Simulation summary

## ordered AgInTe0.5S1.5 [C2]
DFT-r2SCAN results
calculated VBM–CBM gap: 0.74 eV